Computed values

According to r2SCAN+rVV10, ErAgTe2 in P3m1, no. 156 (remark: 4f moments left out) has a net magnetic moment of 0.0 μB per atom. According to r2SCAN+rVV10, Sr2Ca2Sb2O in I4/mmm, no. 139 has a net magnetic moment of 0.0 μB per atom.